Simulation summary

Crystal & Symmetry & Functional & Remark & Result \\
\hline
monoclinic InBi$_{3}$S$_{6}$ & P2$_{1}$/m & r2SCAN+rVV10 & - & E$_{form}$ -0.48 eV per atom \\
Pd3Au13 & C2/m & r²SCAN & - & mean atomic volume 17.0 Å³/atom \\
Pb2Se5 & P1 & a search for surface states (r2SCAN+rVV10) & a learned potential puts a cut that couldn't be used 0.09 J/m² lower; a narrow gap among heavy atoms, without spin-orbit coupling & calculated portion of the bandgap spanned by surface states 0.27 eV \\
half-Heusler ZnNiSb & - & r²SCAN & - & mass per unit volume 8.03 g cm⁻³; formation energy with respect to competing phases -28 meV atom⁻¹; E$_{coh}$ 3.13 eV per atom; electronic DOS g(E$_{F}$) 0.36 per eV per atom \\